Os6RuW (space group P-6m2, No. 187) by r²SCAN → shear modulus of elasticity 247 GPa, tensile modulus 614 GPa
MgCs2Te2 (space group Cmc2_1, No. 36) by r2SCAN+rVV10 → shear modulus of elasticity 9 GPa, tensile modulus 24 GPa
TiFe2MnO6 (space group R3, No. 146) by r2SCAN+U → shear modulus of elasticity 82 GPa, tensile modulus 216 GPa
AuGaTeS (space group Pna21) by r²SCAN → shear modulus of elasticity 16 GPa, tensile modulus 42 GPa